| Formula | Symmetry | Method | Mixing energy relative to Si and Ge in the P63/mmc structure [meV atom⁻¹] |
|---|---|---|---|
| ordered Si₀.₃₇₅Ge₀.₆₂₅ | Cm | PBEsol | 12.19 |